Simulation summary

We ran r2SCAN on HSE06 geometries on Ni on C's site in C [Fd-3m] (charge +1, spin 1/2, about C2v symmetry, nucleus: C with 3 C at 1.47 to 1.52 Å and 1 Ni at 1.75 Å, 1.75 Å from the atom with the most spin, mean of 2 alike) (remark: in a test radical the isotropic part was over 25% off the all-electron value) and found that its isotropic ¹³C hyperfine coupling constant is 48.0 MHz and its ¹³C anisotropic hyperfine parameter b (A∥ = a + 2b) is 29.0 MHz.

When an Au-on-Si substitution (Au_Si) in 4H-carborundum (4H polytype, charge -1, spin 1, on the hexagonal site of Si, about Cs symmetry, nucleus: C with 3 Si at 1.83 to 1.84 Å and 1 Au at 2.14 Å, 2.14 Å from the atom with the most spin, mean of 2 alike) is calculated with PBEsol on HSE06 geometries (remark: the ground state is unsure), the isotropic ¹³C hyperfine coupling constant is 13.4 MHz, the ¹³C anisotropic hyperfine parameter b (A∥ = a + 2b) is 12.6 MHz and the N↑ − N↓ in the atom's Voronoi cell is 0.297 electrons.